Calculations on a pair made of substitutional oxygen on the sulfur site and substitutional chlorine on the sulfur site in 2H-MoS₂ (2H polytype, at the measured lattice, charge +1, atom: Mo with 1 O at 2.05 Å, 4 S at 2.39 Å and 1 Cl at 2.48 Å, 2.1 Å from the defect) with PBEsol ΔSCF on r2SCAN geometries (remark: such values missed their lab check, which had only other elements) yield a ΔBE(Mo 3d) vs. defect-free bulk of 0.81 eV.

With PBEsol ΔSCF on r2SCAN geometries, we obtain for a Mo atom (bonded to 2 O at 2.10 to 2.28 Å, 1 N at 2.11 Å and 4 Mo at 2.77 to 3.27 Å; bonded to the added N; in the electrode's outer plane) at interstitial N (1.3 Å outside the electrode's outer plane) in a stack of Mo(110)–amorphous Al₂O₃–Mo(110) junction with O added at an areal density of 6.2 nm⁻² (remark: atoms' shifts narrowly missed their lab check; one small model of the interface; the stack has a lower, rebuilt form; includes a wider rearrangement of the stack) a Mo 3d core-level shift relative to the same atom in the defect-free structure of 0.44 eV, a Mo 3d initial-state shift referenced to the same atom without the defect of 0.45 eV and a final-state (screening) contribution to the Mo 3d binding energy shift relative to the same atom in the defect-free structure of -0.01 eV.